compound & space group & theory & remark & result \\
\hline
InLaGe & Cmcm, no. 63 & r2SCAN meta-GGA & - & unscreened intraband plasma energy 2.84 eV; smallest principal value of unscreened ħω_p 2.51 eV; ħω of the lowest plasmon 12.99 eV; solar-weighted absorptance of an optically thick sample 49 %; visible transmittance T_vis at a film thickness of 10 nm 22 %; width of the photon-energy range with hyperbolic dispersion 0.00 eV \\
C4H10N4S2 & P21/c, no. 14 & r2SCAN+rVV10 & - & electron effective mass for density of states calculations 4.6 m_e; effective density of states in the conduction band at 300 K 2.5e+20 cm^-3; energy separation between the two lowest conduction bands 0.00 eV; effective hole mass 17 m_e; DOS effective mass m*_DOS (holes) 16 m_e; VB effective density of states at 300 K 1.6e+21 cm^-3 \\
Ti2YSr3O9 & P-3m1, no. 164 & r2SCAN meta-GGA & - & heat of formation -3.26 eV/atom \\
AlNbSc2B8 & P6/mmm, no. 191 & r2SCAN meta-GGA & - & Re(ε) at 633 nm 4.0; imaginary relative permittivity (2nk) at 633 nm 28 \\
AlNi4 & I4/m, no. 87 & r2SCAN meta-GGA & - & intensity reflection coefficient at 450 nm 62 %; intensity reflection coefficient at 550 nm 64 %; intensity reflection coefficient at 633 nm 66 %; intensity reflection coefficient at 650 nm 66 % \\
RhNbTa6 & Amm2, no. 38 & r2SCAN meta-GGA & - & heat of formation -0.19 eV/atom \\
Dy2Se3 & Pnma, no. 62 & r2SCAN meta-GGA & 4f levels left out & computed Eg (direct) 0.66 eV \\
MgSe & R3m, no. 160 & r2SCAN+rVV10 & - & occupation n_4p per Se atom 5.4; centre of gravity of the occupied Se 4p states with respect to the top of the valence band -1.37 eV \\
Ni5MnO4(BO3)2 & Pmc21 & HSE06 hybrid DFT & - & computed bandgap 0.00 eV \\
Y3Ru4Al12 & P63/mmc & r2SCAN meta-GGA & - & minimum Ru–Al interatomic distance 2.38 angstrom; minimum Y–Al interatomic distance 2.94 angstrom \\
C7H3CdNO4 & P21/c & r2SCAN+rVV10 & - & Pugh's ratio B/G 2.11; speed of longitudinal sound waves 3.99 km s⁻¹; transverse sound velocity 2.15 km s⁻¹; average sound velocity 2.40 km s⁻¹; Debye temperature θD 328 K; minimum lattice thermal conductivity 0.97 W/m·K \\
KBa2CoO4 & I4/mmm & r2SCAN+U & - & modulus of the barium nuclear quadrupole coupling e²Qq/h 23.2 MHz; maximum barium nuclear quadrupole resonance (NQR) frequency 11.6 MHz; zz component of the Co electric-field-gradient tensor in its principal axis system 18.5 ×10²¹ V/m²; EFG asymmetry (Co) 0.00; modulus of the cobalt nuclear quadrupole coupling e²Qq/h 187 MHz; maximum cobalt nuclear quadrupole resonance (NQR) frequency 40.2 MHz \\
SnCrLi2F6 & P1, no. 1 & r2SCAN+U & - & hull distance 119 meV atom⁻¹; density 3.79 g/cm3; DFT+SOC formation energy -2.750 eV/atom \\
CaTeO3 & P21/c, no. 14 & r2SCAN meta-GGA & - & hole mass 18° off the bc-plane normal 4.3 m_e; mh* (∥ b) 5.3 m_e; hole eff. mass (18° from c) 6.9 m_e \\
Sn4Rh & P3121, no. 152 & r2SCAN meta-GGA & - & partial DOS of Rh 4d states at EF per eV and Rh atom 0.31; partial DOS of Sn 5s states at EF per eV and Sn atom 0.081; partial DOS of Sn 5p states at EF per eV and Sn atom 0.26 \\
Al5MnY & P4/mmm, no. 123 & r2SCAN meta-GGA & - & magnetic moment 0.00 Bohr magnetons per atom \\
BaSbO2F & Cmcm, no. 63 & r2SCAN meta-GGA & - & zz component of the Ba electric-field-gradient tensor in its principal axis system -7.47 ×10²¹ V/m²; EFG asymmetry (Ba) 0.48; modulus of the barium nuclear quadrupole coupling e²Qq/h 42.7 MHz; maximum barium nuclear quadrupole resonance (NQR) frequency 22.1 MHz; zz component of the Sb electric-field-gradient tensor in its principal axis system -34.6 ×10²¹ V/m²; EFG asymmetry (Sb) 0.22 \\
NbIrSe4 & Cm & r2SCAN+rVV10 shifted to the HSE06 gap & - & computed absorption threshold measured from the band-gap energy 0.14 eV; energy at which direct absorption first reaches 10 per micrometre 1.12 eV; direct absorption coefficient at 589 nm 15 per μm; η_max of an ideal 0.5 μm thick solar cell (direct transitions only) 20.0 % \\
TiNiZnO4 & Imma, no. 74 & r2SCAN+U & - & G-modulus 69.9 GPa; Young's modulus of elasticity 186 GPa; Poisson's ratio ν 0.33; density 5.28 g/cm3; modulus of hydrostatic compression 181 GPa; universal anisotropy factor AU 0.60 \\
LaAg2Zn3 & Cmcm & r2SCAN meta-GGA & - & Re(ε) at 633 nm -8.7; imaginary relative permittivity (2nk) at 633 nm 20 \\
InPt3Pd12 & P4/mmm, no. 123 & r2SCAN meta-GGA & - & occupation n_5p per In atom 1.9; barycentre of the filled part of the In 5p band referenced to the Fermi energy -3.73 eV \\
SnRbSe2S & P-1, no. 2 & r2SCAN+rVV10 & - & hull distance 2 meV atom⁻¹; cohesion energy 3.36 eV/atom; density 4.35 g/cm3; DFT+SOC formation energy -0.806 eV/atom \\
NbFeO4 & C2/m, no. 12 & r2SCAN+U & - & G-modulus 61.4 GPa; Young's modulus of elasticity 165 GPa; Poisson's ratio ν 0.34; density 4.60 g/cm3; modulus of hydrostatic compression 177 GPa; universal anisotropy factor AU 0.62 \\
AgPd2Ca5 & I4/mcm, no. 140 & r2SCAN meta-GGA & - & Re(ε) at 633 nm -9.8; imaginary relative permittivity (2nk) at 633 nm 9.7 \\